Computed values

* spinel mercury chromium sulfide, -2% uniaxial strain along [001]: DFT-LDA calculated electronic band gap 0.0 eV [expt.: unstrained HgCr2S4 (spinel, Fd-3m): optical gap 1.4 eV (298 K)]
* LaLuO3 (lanthanum lutetium oxide) (P2_1/m, monoclinic): GGA-PBE (remark: doubtful) harmonic mean of the directional hole effective masses 4.535 m_e
* LaYAl2O6 (Imm2, orthorhombic): GGA-PBEsol E_f -3.5 eV/atom
* Mo2GeC (P-4m2, tetragonal): GGA-PBE density of electronic states g(E) within roughly 0.2 eV on either side of the Fermi level 0.632 states/eV per atom, average electron speed at the Fermi level 3.741 10⁵ m/s
* SbAsV2O8 (P1), on the lattice of SbAsTa2O8: GGA-PBEsol mean NN distance 1.800 angstrom, average distance from the V site to its 6 nearest neighbors 1.947 angstrom
* Mg5ZnO6 (C2/m, monoclinic): GGA-PBE cell length a 15.66 angstrom, b 3.016 angstrom, c-axis lattice parameter 5.219 angstrom, theoretical density 4.043 g/cm^3, mean NN distance 2.121 angstrom, interaxial angle β in the conventional cell 109.5 degrees
* GeS (germanium monosulfide) (R3m, rhombohedral): GGA-PBE Hill-averaged shear modulus G_H 26.30 GPa, modulus of elasticity (Hill average) 63.96 GPa, elastic tensor component C11 102.0 GPa, elastic tensor component C12 28.49 GPa, elastic tensor component C13 23.60 GPa
* Zr2SiGe (Pmn21): PET-MAD-S 1.6 (machine-learned potential) E_f -0.9 eV/atom
* KI (Fm-3m): r2SCAN+D3(BJ) effective mass of electrons 0.34 m_e [expt.: electron mass 0.54 m_e (rock salt, polaron mass)]
* Cs4PF (Pmn2_1, orthorhombic): optB88-vdW (remark: doubtful: it relaxed to a cell whose proportions differ from the given one's by over 8%) cell volume per atom 39 Å^3/atom
* anti-Ruddlesden-Popper Sr4Sb2O (I4/mmm, tetragonal): GGA-PBEsol elastic tensor component C13 23.97 GPa, elastic tensor component C33 79.61 GPa, elastic tensor component C44 24.85 GPa, Poisson's ratio from the Hill-averaged bulk and shear moduli 0.230, v_L (polycrystal) 4.184 km/s, aggregate shear-wave velocity V_S 2.476 km/s
* WMoS2Se2, sheet, +1.6% biaxial strain in its plane: HSE06 hybrid DFT calculated direct band gap 1.956 eV